DFT results

Within PBEsol+DMFT, a substitutional In impurity at the Sn site (In_Sn) in SrCaPd₄Sn₂ [P6̄m2, hexagonal] (1 in 8) is found to have a largest lasting moment of a d shell in the paramagnet of 0.005 μB and a largest instantaneous moment of a d shell of 0.568 μB.